Simulation summary

r2SCAN molecular dynamics predicts that the recoil ejection of Ti from the surface of bare TiN(111), ending in Ti (T = 0 K, cell area A = 0.93 nm², E_recoil = 7.34 eV, outward and ⊥ surface, outermost Ti bound to 3 substrate N atoms, single trajectory) has a kinetic energy of the Ti along the normal (at 93.53 fs) of 1.61 eV, a kinetic energy of the Ti along the normal (at 113.18 fs) of 1.20 eV and a kinetic energy of the Ti along the normal (at 138.44 fs) of 0.92 eV.